Computed values

r²SCAN ΔSCF on r²SCAN+rVV10 geometries run on clean wz-ZnO(10-10) surface, F atom (bonded to Mo; F-Mo 1.83 Å; one of 2 alike) of intact adsorbed MoF6, 0.75 nm⁻² coverage (remark: not checked against measurements; at best metastable, as a reacted form is lower; a bond of the surface opens) finished: initial-state part of the F 1s shift (relative to F bonded to Mo in gaseous MoF6) = -1.23 eV